| Formula | Space group | System | Functional | Remark | Result |
|---|---|---|---|---|---|
| 4H-silicon carbide | P63mc | defect pair of a B substitutional on C and a C vacancy, both on k sites of C, spin moment 0 μB in charge state +1 and 1 μB in charge state 0 | DFT-HSE06 | such energies were too low in their lab check | vertical optical emission energy, conduction band to defect, charge +1 before capture 0.61 eV; optical ionization energy (vertical) for electron detrapping from charge 0 1.85 eV; vertical luminescence energy for valence-band hole capture, initial defect charge 0 1.29 eV; vertical photoionization energy for hole emission from charge state +1 2.53 eV |
| beta-gallium oxide | C2/m | defect pair of a N substitutional on O and a Ga vacancy, mean bond lengths 1.84 Å to the 4 O neighbours of the Ga site and 1.87 Å to the 3 Ga neighbours of the O site, net magnetization 0 μB at charge +2 and 1 μB at charge +1 | HISS | one charge is never the lowest (negative U); the same atoms are lower as another defect; it has rearranged away from the named sites; the host also self-traps holes; such values missed their lab check | vertical luminescence energy for valence-band hole capture, initial defect charge +1 1.40 eV; vertical photoionization energy for hole emission from charge state +2 4.96 eV |
| HfZrO4 (HZO) | Pc | Sb substitutional on Hf, N↑ − N↓ equivalent to 0 μB at q = -3 and 1 μB at q = -4, higher-lying local minimum at q = -4 | DFT-HSE06 | one charge is never the lowest (negative U); the same atoms are lower as another defect; the host also self-traps holes; such energies were too low in their lab check | vertical luminescence energy for valence-band hole capture, initial defect charge -4 4.03 eV |
| alpha-Al2O3 | R-3c | Mo on Al's site, net spin 3 μB at charge 0 and 2 μB at charge -1 | DFT-r2SCAN | such energies were too low in their lab check | vertical optical emission energy, conduction band to defect, charge 0 before capture 0.08 eV; optical ionization energy (vertical) for electron detrapping from charge -1 2.42 eV; vertical luminescence energy for valence-band hole capture, initial defect charge -1 4.73 eV; vertical photoionization energy for hole emission from charge state 0 7.07 eV |
| baddeleyite-type hafnium oxide | - | defect pair of a S substitutional on O and an O vacancy, on O bonded to 3 Hf at 2.08 Å on average and O bonded to 3 Hf at 2.08 Å on average, magnetization 1 μB per cell at charge -1 and 0 μB per cell at charge -2 | DFT-HSE06 | it has rearranged away from the named sites; one charge is never the lowest (negative U); the host also self-traps holes; such energies were too low in their lab check | vertical luminescence energy for valence-band hole capture, initial defect charge -2 4.60 eV |
| wurtzite gallium nitride | - | defect pair of a B substitutional on Ga and a Fe substitutional on Ga, M_tot = 5 μ_B at q = 0, M_tot = 4 μ_B at q = -1 | HISS | such values missed their lab check | vertical optical emission energy, conduction band to defect, charge 0 before capture 0.82 eV; optical ionization energy (vertical) for electron detrapping from charge -1 2.08 eV; vertical luminescence energy for valence-band hole capture, initial defect charge -1 1.98 eV; vertical photoionization energy for hole emission from charge state 0 3.23 eV |
| alpha-quartz silica | - | defect pair of a Mg substitutional on Si and a P substitutional on Si, N↑ − N↓ equivalent to 0 μB at q = +1 and 1 μB at q = 0, higher-lying local minimum at q = 0 | DFT-HSE06 | it has rearranged away from the named sites; a lower electronic state was found; such energies were too low in their lab check | vertical optical emission energy, conduction band to defect, charge +1 before capture 1.06 eV; vertical photoionization energy for hole emission from charge state +1 6.76 eV |
| ZB gallium arsenide | - | Ir substitutional on Ga, M_tot = 1 μ_B at q = +1, M_tot = 2 μ_B at q = 0 | DFT-HSE06 | the spin is unsure; such energies were too low in their lab check | vertical optical emission energy, conduction band to defect, charge +1 before capture 0.69 eV; optical ionization energy (vertical) for electron detrapping from charge 0 0.98 eV; vertical luminescence energy for valence-band hole capture, initial defect charge 0 0.37 eV; vertical photoionization energy for hole emission from charge state +1 0.66 eV |
| bixbyite yttrium oxide | - | Ti substitutional on Y, Y site type: 6 × O at mean 2.28 Å, spin polarization 0 μB at q = +1 and 1 μB at q = 0 | DFT-HSE06 | the host also self-traps holes; such energies were too low in their lab check | vertical luminescence energy for valence-band hole capture, initial defect charge 0 2.39 eV; vertical photoionization energy for hole emission from charge state +1 4.91 eV |
| m-zirconia | - | Sb substitutional on Zr, M_tot = 0 μ_B at q = +1, M_tot = 1 μ_B at q = 0 | DFT-r2SCAN | one charge is never the lowest (negative U); the host also self-traps holes; such energies were too low in their lab check | vertical luminescence energy for valence-band hole capture, initial defect charge 0 1.49 eV; vertical photoionization energy for hole emission from charge state +1 3.96 eV |